Computed values

hybrid DFT (HSE06) run on orthorhombic Cu₂SiSeS₂ [Imm2], Hᵢ finished: (-1/+1) charge transition level above the VBM = 0.51 eV, (-1/+1) charge transition level below the CBM = 0.76 eV
r2SCAN with HSE06 band edges run on tetragonal Li₂SrGeS₄ [I-42m], V_Sr (remark: further charges may be stable) finished: (-1/+2) charge transition level above the VBM = 0.51 eV, (-1/+2) charge transition level below the CBM = 2.74 eV